DFT results

YVMnSi2 in I-4m2, tetragonal by DFT (r2SCAN) => DOS at the Fermi level 0.50 per eV per atom
Fe5Ir7 in Cmmm, orthorhombic by DFT (r2SCAN) => volume magnetization μ0M 0.16 T, spin polarisation at the Fermi level 8 %
FrInPb in P4/nmm, tetragonal by DFT (r2SCAN) => mean imaginary dielectric constant ε₂ due to interband transitions at wavelengths of 800 to 2500 nm 10
Cs2MnAuS4 in Amm2, orthorhombic by r²SCAN+rVV10 => effective mass of holes in the a direction 2.3 m_e, b-axis hole effective mass 2.8 m_e
ZrTiNi2Sn2 in Pm by r²SCAN shifted to the HSE06 gap => index of refraction at 589 nm for light polarized 38° from the c-axis 4.51, refractive index at 589 nm for light polarized at 18° to a 4.67, nb(589 nm) 4.71
CsAlThS4 in P21/m by r²SCAN+rVV10 => cesium 5p occupation number per atom 6.0, occupied Cs 5p band center relative to the valence band maximum -7.50 eV, aluminum 3p occupation number per atom 1.6, thorium 6d occupation number per atom 2.2, thorium 5f occupation number per atom 0.6, occupied Th 5f band center relative to the valence band maximum -1.48 eV
RaSiO3 in P2_12_12_1, orthorhombic by DFT (r2SCAN) => valence-band separation Ev1 − Ev2 0.00 eV
MgPdZn in Cmcm, orthorhombic by DFT (r2SCAN) => ρλ along the worst axis 15.4 ×10⁻¹⁶ Ω m²
CsBaPSe4 in P2_1/m, monoclinic by r²SCAN+rVV10 => cesium 5p occupation number per atom 6.0, occupied Cs 5p band center relative to the valence band maximum -7.90 eV, barium 5p occupation number per atom 6.0, occupied Ba 5p band center relative to the valence band maximum -12.31 eV, phosphorus 3p occupation number per atom 3.0, selenium 4p occupation number per atom 4.8
C6H12Cl2MnN4O2 in P2_1/c, monoclinic by r²SCAN+rVV10 => energy above the ground-state hull 153 meV/atom, E_coh per atom 4.38 eV per atom, density 1.74 g/cc
MgFe6Ga6 in Immm by DFT (r2SCAN) => iron 3d occupation number per atom 6.8, mean energy of the filled iron 3d states measured from the Fermi level -2.62 eV, gallium 4s occupation number per atom 1.3, mean energy of the filled gallium 4s states measured from the Fermi level -6.80 eV, gallium 4p occupation number per atom 2.5, mean energy of the filled gallium 4p states measured from the Fermi level -3.68 eV
Zr6FeZn5 in Immm, orthorhombic by DFT (r2SCAN) => zirconium 4d occupation number per atom 3.4, mean energy of the filled zirconium 4d states measured from the Fermi level -1.76 eV, iron 3d occupation number per atom 6.8, mean energy of the filled iron 3d states measured from the Fermi level -1.81 eV, zinc 3d occupation number per atom 9.9, mean energy of the filled zinc 3d states measured from the Fermi level -7.27 eV